First-principles data

Compound  Space group  Functional  Result
C₃₀H₃₀N₂O₁₆Y₂  No. 2  r2SCAN+rVV10  number of 2p electrons per nitrogen atom in filled states 2.9; VBM-referenced center of mass of the occupied N 2p partial DOS -3.91 eV; number of 1s electrons per hydrogen atom in filled states 0.6; VBM-referenced center of mass of the occupied H 1s partial DOS -5.05 eV; number of 4d electrons per yttrium atom in filled states 1.1; VBM-referenced center of mass of the occupied Y 4d partial DOS -3.40 eV
Pd5Ag2Sn  I4/mmm  DFT-r2SCAN  bulk modulus 150 GPa
TmIn₃  No. 221  DFT-r2SCAN  optical dielectric constant (real part, 633 nm) -17; imaginary part of the dielectric function at 633 nm 33
ordered CaAu₂Ga₀.₅Al₁.₅  No. 115  DFT-r2SCAN  Au–Al nearest-neighbor distance 2.50 Å; Au–Ga nearest-neighbor distance 2.61 Å; Ca–Au nearest-neighbor distance 3.32 Å